Calculated properties

Crystal, Symmetry, Theory, Shortest distance from Sn to its first shell of neighbours [Å], Longest distance from Sn to its first shell of neighbours [Å]
Se6Sn2Ti, C2/m, r2SCAN+rVV10, 2.682, 2.746